Simulation summary

PBE run on Ag2InGaTe4 (#40) finished: maximum distance from Te to its first-shell neighbors = 3.000 Å
PBE+D3(BJ) run on Sb4STe5 (#6), [001] axis strained uniaxially by -1.5% finished: maximum distance from Te to its first-shell neighbors = 3.205 Å
PBE+D3(BJ) run on Sb4OSe4Te (#8), (100) in-plane biaxial strain of -0.5% finished: maximum distance from Te to its first-shell neighbors = 3.455 Å, perpendicular strain ε⊥ along the (100) normal = 0.434 %
rev-vdW-DF2 run on WMo3Te8 (#25), [100] axis strained uniaxially by -0.5% finished: maximum distance from Te to its first-shell neighbors = 2.735 Å, ⟨ε⊥⟩ = 0.096 %
PBE+D3(BJ) run on WMoTe4 (#6), (001) in-plane biaxial strain of +3% finished: maximum distance from Te to its first-shell neighbors = 2.868 Å, perpendicular strain ε⊥ along the (001) normal = -2.530 %
r2SCAN+D3(BJ) run on β-MoTe2, [010] axis strained uniaxially by -1% finished: maximum distance from Te to its first-shell neighbors = 2.825 Å, ⟨ε⊥⟩ = 0.557 %
PBE+D3(BJ) run on Te3O4 (#47), under 2 GPa pressure finished: maximum distance from Te to its first-shell neighbors = 2.704 Å, relative volume change = -4.248 %
rev-vdW-DF2 run on SnGe3Se3Te (#6), [010] axis strained uniaxially by -0.75% finished: maximum distance from Te to its first-shell neighbors = 2.842 Å, ⟨ε⊥⟩ = 0.264 %